Simulation summary

Compound; Space group; Case; Theory; Result
rhombohedral LuAl2BO6; R32, No. 155; -; MACE-MPA-0 (machine-learned potential); lowest q = 0 optical phonon frequency ν_opt (minus sign if imaginary) -138.2 cm^-1
orthorhombic Mo2P3F3; Cmmm, No. 65; under 6 GPa pressure; PBE; mean density of states in a window of roughly ±0.2 eV centred on E_F 0.377 states/eV per atom
orthorhombic InGaAlN3; Imm2, No. 44; (001) plane strained biaxially by +3.6%; r2SCAN; cell volume per atom 12.7 Å3/atom
hexagonal Ge2SiC; P-6m2, No. 187; -; LDA; cell volume per atom 18.9 Å3/atom
orthorhombic TaAlF5; Immm, No. 71; (001) plane strained biaxially by +3%; PBE+D3(BJ); "maximum first-shell bond length around aluminum 1.859 Å; strain perpendicular to the (001) plane -0.617 %"
In3Al4P3As4; R3m; +0.8% uniaxial strain along [0001]; PET-OMat-S (machine-learned potential); cell volume per atom 24.8 Å3/atom
hexagonal WRuN2; P63/mmc, No. 194; -; PBE; "volumetric mass density 12.76 g/cm³; average nearest-neighbor distance 2.153 Å; a-axis length 2.889 Å; length of lattice vector c 11.26 Å; average nearest-neighbor distance at the 6-coordinate Ru site 2.247 Å"
1T-NbSe2; P-3m1; -1.5% biaxial strain in the (0001) plane; optB88-vdW; "mean density of states in a window of roughly ±0.2 eV centred on E_F 0.604 states/eV per atom; avg. Fermi velocity v_F 4.576 10⁵ m/s; E_strain 4.432 meV atom⁻¹; mean biaxial stress (tension positive) -2.294 GPa"